Computed values

| formula | space group | system | method | remark | result | lab value |
|---|---|---|---|---|---|---|
| C₄H₇N₃Te₂ | P2₁/c | - | rMS-RPBEl | doubtful: the cells may differ in a second way, such as a distortion that only some of them made, so their differences needn't come from the stated change | computed lowest direct band-gap energy E_dir 0.816 eV | - |
| Al₂B₄As₃PSb₂ | Cm | +3% uniaxial strain along [010], other dimensions held | TPSS | - | computed lowest direct band-gap energy E_dir 0.360 eV | - |
| spinel germanium(IV) nitride | - | - | r2SCAN | - | median photon energy hν for optical transitions 8.386 eV | - |
| bismuth triselenide | C2/m | at 3 GPa | HSE06+D3 | - | unit cell dimension a 14.54 Å; cell length b 3.968 Å; c 9.043 Å; D_calc 8.346 g/cm^3; mean nearest-neighbour (NN) spacing 2.723 Å; shortest bond length from Bi to its first coordination sphere 2.711 Å | Bi2Se3 (R-3m) at ambient pressure: density 7.702 g/cm³ (293 K) |
| Pt₉FeW₂ | P4/mmm | - | PBEsol+DMFT | - | largest paramagnetic-state d-shell local moment at long times 2.790 μ_B; highest instantaneous on-site magnetic moment of the d electrons 2.897 μ_B | - |
| SnPbLi₂S₂Se₂ | P2 | -1.5% biaxial strain in the (001) plane | r2SCAN | - | volume 23.9 Å³ per atom | - |
| A15 SnZr₃ | - | - | PBEsol | - | average DOS within approximately ±0.2 eV of the Fermi level 1.387 states/eV per atom; G_VRH 43.73 GPa; VRH-averaged elastic modulus E 116.0 GPa; elastic stiffness coefficient c11 201.9 GPa; elastic stiffness coefficient c12 66.19 GPa; elastic stiffness coefficient c44 32.34 GPa | - |
| RuV₂ | P3̄m1 | - | r2SCAN+SOC | - | average DOS within approximately ±0.2 eV of the Fermi level 0.522 states/eV per atom | - |
| Co₂YSi₂ | I4/mmm | at 10 GPa | r2SCAN | - | ΔV/V0 -5.459 % | - |
| PbCd₅S₃Se₃ | P3m1 | on the lattice of Cd5HgS3Se3 | r2SCAN | - | mean nearest-neighbour (NN) spacing 2.561 Å; mean bond length between the Pb site and its 4 nearest neighbours 2.813 Å | - |
| BiIn₂As | P4̄m2 | on the lattice of In2BiSb | PBEsol | - | bulk elastic modulus 26 GPa | - |
| ordered La₂GeS₀.₅Se₀.₅ | Cmmm | at 2 GPa | r2SCAN | - | average DOS within approximately ±0.2 eV of the Fermi level 0.248 states/eV per atom | - |
| AlScY₂O₆ | R3̄ | +0.8% uniaxial strain along [0001] | LDA | - | E_strain 0.547 meV/atom; uniaxial stress (+ tensile, − compressive) 1.981 GPa | - |
| SrCd3Al2 | P6/mmm | on the lattice of SrAg3Al2 | HSE06 | - | average DOS within approximately ±0.2 eV of the Fermi level 0.234 states/eV per atom; G_VRH 40.44 GPa; VRH-averaged elastic modulus E 104.1 GPa; elastic stiffness coefficient c11 130.4 GPa; elastic stiffness coefficient c12 44.90 GPa; elastic stiffness coefficient c13 56.07 GPa | - |
| Ni₂PtCo₂Fe₃ | Fmmm | - | PET-OMat-S (machine-learned potential) | - | lowest zone-centre optic mode frequency (negative when imaginary) 92.00 cm-1 | - |
| ordered SnHgTe₀.₇₅Se₁.₂₅ | Cmm2 | - | rev-vdW-DF2 | - | formation enthalpy -0.14 eV atom⁻¹ | - |
| Mg₄KSb₃ | R3̄m | - | HSE06 | - | CBM effective mass 0.29 m₀ | - |
| BaCu2SiTe4 | I222 | - | HSE06 | - | energy at which optical absorption first reaches 10 per micrometre 2.573 eV; reflectivity at 589 nm 26.86 %; n(589 nm) 3.147; imaginary refractive index (589 nm) 0.126; n(193 nm) 1.790; imaginary refractive index (193 nm) 2.161 | - |
| Cd6ZnS3Te4 | R3m | - | Stillinger-Weber (force field) | - | elastic stiffness coefficient c44 23.81 GPa; ν_VRH 0.283; longitudinal wave velocity of the polycrystalline aggregate 3.866 km/s; isotropic aggregate VS 2.128 km/s; Debye temperature derived from elastic moduli 229.8 K | - |
| C₂As₂F₁₂N₂Te₄ | P2₁/c | - | MS0 | doubtful | reciprocal of the direction-averaged inverse hole effective mass 5.282 m₀ | - |
| NaTlBr2Cl2 | Cm | - | HSE06+D3 | doubtful | reciprocal of the direction-averaged inverse hole effective mass 1.577 m₀ | - |
| OsMoKO₆ | P312 | - | r2SCAN | doubtful: two programs disagree under PBEsol | mean nearest-neighbour (NN) spacing 2.024 Å; c 5.845 Å; mean bond length between the Mo site and its 6 nearest neighbours 1.929 Å | - |
| B20 CoSi | P213 | - | B3LYP | - | computed lowest direct band-gap energy E_dir 0.535 eV | - |
| Pt₃Fe | P4/mmm | - | PBEsol+DMFT | not the ground state | largest paramagnetic-state d-shell local moment at long times 2.556 μ_B; highest instantaneous on-site magnetic moment of the d electrons 2.798 μ_B | - |
| disodium oxide | P6₃/mmc | - | PBEsol | - | formation enthalpy -1.06 eV atom⁻¹ | Na2O (C1 (antifluorite), Fm-3m): formation enthalpy -418 kJ/mol (298 K) |
| BeZn5S4Te2 | R3 | - | GW (G₀W₀@r2SCAN) | - | computed band gap 2.48 eV | - |
| Cu₂AgMn | R3̄m | at 15 GPa | OFR2 | - | magnetization M 0.00 μB per atom | - |
| cubic potassium tantalum oxide | - | +1% biaxial strain in the (110) plane | HSE06 | doubtful | reciprocal of the direction-averaged inverse hole effective mass 1.451 m₀ | - |
| Cu2InAlO4 | P2/m | -1% biaxial strain in the (100) plane | r2SCAN | - | CBM effective mass 0.58 m₀ | - |
| Al₁₅La₃Ge₅O₃₇ | Cc | - | HISS | - | computed band gap 5.09 eV | - |
| Al₃N₂P | Cmc2₁ | - | HSE06 | doubtful | reciprocal of the direction-averaged inverse hole effective mass 0.949 m₀ | - |
| Pd₅Ba₆O₁₅ | R32 | - | r2SCAN | - | D_calc 6.651 g/cm^3; mean nearest-neighbour (NN) spacing 2.150 Å; unit cell dimension a 9.973 Å; c 13.88 Å; mean bond length between the Pd site and its 6 nearest neighbours 2.082 Å | - |